First-principles data

With r²SCAN+rVV10, we obtain for a C atom (in C5H8O2; bonded to 2 C and O) of reacted acetylacetone (enol) (turned into C6H11O2 (with CH3 from the slab, on Si)) on α-cristobalite SiO2(101) with 4.9 Si-CH3 per nm² (coverage 0.61 per nm²) (remark: other products may be lower) a C-C bond length (min) of 1.34 Å, a length of the longest carbon–carbon bond of 1.48 Å, a r(C-O) of 1.36 Å and a vertical offset Δz from the highest non-H atom of the pre-adsorption surface of 1.0 Å. Calculations on adsorbed CH3CHO on Ir(111) with rev-vdW-DF2 yield a ΔE_ZPE upon adsorption of 0.06 eV, a net QTAIM charge on the adsorbate of -0.42 e, a ΔWF on adsorption, 1.03 nm² per adsorbate of -0.46 eV and an upper end of the adsorbate's harmonic vibrational spectrum of 3018 cm⁻¹. With PBE0-D3(BJ), we obtain for the gas-phase reaction BiEt3 → BiEt2 + Et a length of the Bi-C bond to the dissociating ligand before dissociation of 2.270 Å, a total Wiberg-Mayer bond order to the leaving ligand of 0.93, a relaxed bond stiffness (inverse compliance) of the bond being cleaved of 170 N/m, a Bader charge of the leaving ligand in the reactant of -0.29 e and an electronic dissociation energy to unrelaxed fragments of 247 kJ mol⁻¹. Calculations on Mo((CH3)3CN)(N(CH3)2)2 adsorbed on Mo(110) with rev-vdW-DF2 yield a shortest bond between an Mo atom of the adsorbate and an Mo atom of the surface of 2.40 Å, a shortest C–Mo bond length between adsorbate and surface of 2.62 Å, a shortest N–Mo bond length between adsorbate and surface of 2.14 Å, a longest C-C bond length in the adsorbate of 1.54 Å, a d_max(Mo-N) within the adsorbate of 2.14 Å and a d_max(C-N) within the adsorbate of 1.50 Å. With rev-vdW-DF2, we obtain for the dissociation step *CH3N(C)CH → *CH3NC + *CH on the (111) facet of Ni (remark: this method missed its lab check) an activation barrier relative to the adsorbed reactant of 0.42 eV. With r²SCAN with semicore states, we obtain for an In atom (bonded to 4 O at 2.05 to 2.10 Å) in amorphous In-Ga-Zn-O (In:Ga:Zn = 4:1:1) (melt-quench model no. 3, without defects) (remark: such values missed their lab check, which had only other elements; a learned potential made the glass) a quadrupole coupling constant C_Q of ¹¹⁵In of 75 MHz. Calculations on the reaction [C4H9S]* + MoO2Cl2 → Cl* + [C4H9S]MoO2Cl at a full inhibitor layer of butanethiol (bound by BuSH + OH* → C4H9S* + H2O; 4.1 per nm²) on a-WO3 with 4.1 OH/nm² (W native oxide model) (1.46 nm² periodic slab model) with HSE06-D3(BJ)//r²SCAN+rVV10 (remark: not checked against measurements; one patch of a glass that a learned potential made; the separated products may be too high) yield a reaction energy to the fully separated products, referenced to the separated reactants of 0.38 eV. With HSE06 hybrid DFT, we obtain for an O vacancy with added H near the interface of amorphous Al2O3 on amorphous InGaZnO4 (1.4 Å into the amorphous Al2O3 from interface 2) (remark: one site in one model; a nearby site is lower; a lower state of another sort isn't counted; a lower structure may be missing; the passivant doesn't stay bonded at the defect; includes a wider rearrangement of the stack; its depth differs with its charge; not checked against measurements) a defect passivation energy, H2 molecule reference, mid-gap Fermi level of amorphous InGaZnO4 (negative = energy released) of -1.48 eV. With LAK on r²SCAN geometries, we obtain for an O atom (of a hydroxyl; neighbours Ga at 1.86 Å (which has 4 O), Ga at 1.91 Å (4 O); H at 1.046 Å; 1.05 Å from the defect) at an O vacancy holding two H (charge +2; as one H on metal and a hydroxyl; the missing O was bonded to 1 In, 1 Ga and 1 Zn; nearest metals Zn at 1.9 Å, Ga at 2.0 Å, In at 2.5 Å, Ga at 2.7 Å and Ga at 3.1 Å) in amorphous InGaZnO4 (remark: such values missed their lab check; a learned potential made the glass) a nuclear quadrupole coupling constant C_Q of ¹⁷O of 5.38 MHz and an asymmetry ηQ of the quadrupole coupling tensor of 0.61. Calculations on gaseous B(NCO)3 (name: tris(isocyanato)borane) with ωB97X-D3(BJ) yield a zero-point vibrational energy (ZPVE) of 1.268 eV. With r²SCAN+rVV10, we obtain for Mg-Ti codoped zincblende AlN with 8.33% and 8.33% of the cations replaced, respectively (no applied stress, one SQS realization with cell contents Al40Mg4Ti4N48) a crystal volume per cation-sublattice site of 21.44 Å^3. Calculations on the reaction O-[C5H13O2Si]* + Hf(OtBu)4 → O-Hf(OtBu)3* + [C5H13O2Si]OtBu* (Hf(OtBu)4 = tetrakis(tert-butoxo)hafnium) at a full inhibitor layer of trimethoxy(propyl)silane (bound by Si(nPr)(OMe)3 + H* → SiC5H13O2* + CH4O; 2.5 per nm²) on amorphous HfO2 with 6.7 OH/nm² (cell footprint 1.19 nm², gas pressure set to 10 Pa) with transition-state theory on r²SCAN+rVV10 (remark: not checked against measurements; a higher saddle may lie on the way; an unconfirmed saddle; crowded by its periodic images; one patch of a glass that a learned potential made; other bonds change too; the product can fall back, so it assumes a further step that takes 1 s; with estimated vibrations) yield a common logarithm of the net per-site reaction rate in s⁻¹ at 150 °C, competition from other reactions ignored of -34.3, a common logarithm of the net per-site reaction rate in s⁻¹ at 250 °C, competition from other reactions ignored of -31.5 and a common logarithm of the net per-site reaction rate in s⁻¹ at 350 °C, competition from other reactions ignored of -29.9. With r2SCAN meta-GGA, we obtain for antipolar o-HfO2 (Pbca) doped with 6.25 cat.% Nb and with N on 3.12% of the anion sites (no applied stress, one SQS realization with cell contents Hf30Nb2O62N2) (remark: not checked against measurements) a ΔE relative to the polar Pca2_1 phase of -13.9 meV per formula unit. Calculations on the third transition state in the aqueous cleavage of the Si-N bond of Si(NH2)3-NH2 (a cluster model of silicon nitride) by HO2⁻ (keeping its O-O bond) (3 further explicit waters, etchant at 1 mol/L, associative path; at this point: Si-N breaks) with ωB97M-V/SMD//B3LYP-D4 yield a Wiberg index of the scissile Si–N bond to the leaving group of 0.16, an intrinsic atomic orbital (IAO) charge on the Si center of 1.75 e and an IAO charge on the leaving N of -0.83 e. With HSE06 (partly with r²SCAN force constants) + T-matrix and Boltzmann transport, we obtain for silicon-site platinum in 3C-SiC (#216) (charge state +2, free-carrier scattering neglected) (remark: the same calculation in r2SCAN missed its lab check on dopants that give free carriers; the defect's scattering is probably a little low; from a small supercell, whose images affect the defect strongly) a concentration of defects at which the phonon thermal conductivity at 300 K falls by 10% of 1.7e+18 per cm³ and a concentration of defects at which the phonon thermal conductivity at 300 K falls by 50% of 3.6e+19 per cm³. With rev-vdW-DF2//r²SCAN+rVV10, we obtain for the reaction Ru(tmm)(CO)3 → C7H5O3Ru* + H* (by C-H scission; Ru(tmm)(CO)3 = tricarbonyl(trimethylenemethane)ruthenium) at a full inhibitor layer of acetylacetone (enol) (bound by Hacac → C5H7O2* + ½ H2; 2.5 per nm²), less one molecule per cell, on clean Ru(0001) surface (1.57 nm² periodic slab model) (remark: not checked against measurements; the top may be a constrained point on the way into the layer) a ΔETS (vs. separated reactants) of -0.32 eV and a change in transition-state energy due to the inhibitor (inhibited − uninhibited, most favorable site on each) of 2.72 eV. Calculations on an isolated Mg⁰–Kr⁰ atom pair (lowest state found, E(AB) − E(A) − E(B)) with scalar-relativistic CCSD(T) (remark: not checked against measurements) yield an interatomic potential energy U(r) at r = 1.1 Å of 62.47 eV, an interatomic potential energy U(r) at r = 1.2 Å of 44.66 eV, an interatomic potential energy U(r) at r = 1.3 Å of 31.77 eV, an interatomic potential energy U(r) at r = 1.4 Å of 22.47 eV, an interatomic potential energy U(r) at r = 1.5 Å of 15.87 eV and an interatomic potential energy U(r) at r = 1.6 Å of 11.23 eV. With PBE0-D3(BJ) on a saddle from the learned potential OrbMol-v2, we obtain for the gas-phase oxidative addition CoCp(CO) + N2H4 → Co(NH2)2Cp(CO) (remark: not checked against measurements; DFT didn't confirm this saddle) an Eel(TS) − ΣE_el(isolated reactants) for the singlet path of 132.9 kJ mol⁻¹. With r²SCAN+rVV10, we obtain for Pca2₁ HfO2 with Al on 6.25% and Ta on 6.25% of the cation sites ((001) layer strained biaxially by 0%, random alloy modelled by a single Hf28Al2Ta2O64 SQS, no domain walls, long axis as 1 and polarization direction as 3, fluorite taken as the nonpolar reference) an electronic (clamped-ion) part of the piezoelectric coefficient e33 of 0.58 C/m², a piezoelectric tensor component e33, internal-displacement contribution of -2.11 C/m² and a clamped-ion elastic modulus C33 of 464 GPa. With B2GP-PLYP-D3(BJ)//ωB97X-D3(BJ), we obtain for the gas-phase ion-pair formation e⁻ + SbF2Br → SbF2⁺ + Br⁻ + e⁻ (remark: not checked against measurements) a thermochemical reaction threshold ΔE(0 K) of 8.40 eV. With r2SCAN meta-GGA, we obtain for a Ga atom (bonded to 6 O; 3.71 Å from the defect) at an O vacancy (charge +2; the missing O was bonded to 2 In and 2 Ga; nearest metals Ga at 2.0 Å, In at 2.4 Å, In at 3.0 Å, Ga at 3.1 Å and In at 3.3 Å) in amorphous In-Ga oxide (In:Ga = 1:5) (remark: such values missed their lab check; a learned potential made the glass; includes a lasting rearrangement of the glass) a ⁷¹Ga quadrupolar coupling constant C_Q of -12.4 MHz and an asymmetry ηQ of the quadrupole coupling tensor of 0.47. Calculations on gaseous Mo(CO)2(NH3) (name: amminedicarbonylmolybdenum) with binary-encounter-Bethe (BEB) theory on Hartree-Fock orbitals with an ωB97M-V threshold (remark: not checked against measurements; Hartree-Fock's electronic state may differ from DFT's; a ground state's spin is unsure) yield a total electron-impact ionization cross section Q_ion(50 eV) of 15.9 Å², a total electron-impact ionization cross section Q_ion(70 eV) of 16.7 Å², a total electron-impact ionization cross section Q_ion(100 eV) of 16.3 Å², a total electron-impact ionization cross section Q_ion(200 eV) of 13.1 Å², a total electron-impact ionization cross section Q_ion(500 eV) of 7.82 Å² and a total electron-impact ionization cross section Q_ion(1000 eV) of 4.78 Å². Calculations on a carbon interstitial in zinc-blende SiGe (#216) (an ordered alloy, charge +1, spin 1/2, about C2v symmetry, nucleus: Si with 4 Ge at 2.33 to 2.41 Å, 3.49 Å from the atom with the most spin, mean of 2 alike) with HSE06 hybrid DFT (remark: sensitive to the k-mesh) yield a site spin magnetisation (Voronoi-cell integration) of 0.033 electrons, a local s-channel spin population (PAW-sphere projection) of 0.004 electrons and an atomic p spin population ρp (PAW sphere) of 0.014 electrons. With r²SCAN+rVV10, we obtain for an unsupported 5-cation-layer (111) slab cleaved from ferroelectric o-ZrO2 (Pca21) (polar axis c, with 1 × (O²⁻ added on the positive face and O²⁻ taken off on the negative face) per 46 Å² cell) (remark: not checked against measurements) a mean M–(μ_2-O) bond distance on the face with positive bound charge of 2.00 Å, a mean Bader charge qB of μ_2-O at the surface on the positive side of the polarization of -1.30 e, a mean M–(μ_3-O) bond distance on the face with positive bound charge of 2.19 Å, a mean Bader charge qB of μ_3-O at the surface on the positive side of the polarization of -1.36 e, a mean M–(μ_4-O) bond distance on the face with positive bound charge of 2.18 Å and a mean Bader charge qB of μ_4-O at the surface on the positive side of the polarization of -1.35 e.